| Crystal | Symmetry | Case | Functional | Remark | Result | experiment |
|---|---|---|---|---|---|---|
| GeSiO4 | #65 | at the lattice parameters of SnSiO4 | PBEsol | - | mean nearest-neighbour (NN) spacing 1.893 Å; mean distance d_avg of the 6 nearest atoms from the Ge site 1.976 Å | - |
| Tl2AlGaSe2Te2 | - | 2D form | PBEsol | - | mean nearest-neighbour (NN) spacing 2.551 Å; separation of the outermost nuclei along the surface normal 5.283 Å; lattice parameter a 4.021 Å; b-axis length 7.043 Å; mean distance d_avg of the 4 nearest atoms from the Tl site 2.810 Å | - |
| A15 V3Ge | #223 | [001] axis strained uniaxially by +1.5% | PBE | - | density of electronic states g(E) within roughly 0.2 eV on either side of the Fermi level 1.418 states/eV per atom; energy relative to the unstrained structure 0.779 meV/atom; applied uniaxial stress (σ > 0 for tension) 2.220 GPa | - |
| InSn | #221 | - | PBEsol | without LO-TO splitting | ω_max(Γ) 90 1/cm | - |
| Zn2SnGeO6 | R3 | +2% biaxial strain in the (0001) plane | rigid-ion Morse (force field) | - | mean atomic volume 10.7 A^3/atom | - |
| wurtzite GaN | P63mc | +1% biaxial strain in the (0001) plane | PBE | - | lattice parameter a 3.251 Å; cell length c 5.221 Å; crystallographic density Dx 5.818 g/cm^3; mean nearest-neighbour (NN) spacing 1.978 Å; smallest first-neighbour distance of gallium 1.978 Å; longest Ga bond length in the first coordination shell 1.981 Å | unstrained GaN (hexagonal, P63mc): a = 3.189, c = 5.182 Å (300 K); unstrained GaN (wurtzite, P63mc): density = 6.15 g/cm³ |
| HgZnSe2 | #156 | - | SevenNet-l3i5 (machine-learned potential) | - | mean atomic volume 27.1 A^3/atom | - |
| YAl2InN4 | #10 | - | PET-MAD-S 1.6 (machine-learned potential) | - | bulk modulus B 207 GPa | - |